Computed values

| Formula | Space group | System | Method | Calculated E_gap [eV] | observed |
|---|---|---|---|---|---|
| Co₃Ir | Pmm2 | - | PBE | 0.00 | - |
| ThRu3B2 | P6/mmm | - | r²SCAN+SOC | 0.00 | band gap 0 eV (hP6 (CaCu5 type), a metal, no gap) |
| (100)-oriented Al₃PAs₂ surface | I4̄m2 | d_slab = 4.0 Å | HSE06@PBE | 2.80 | - |
| Hf₂GeSiO₈ | Pm | - | PBE0@PBE | 5.18 | - |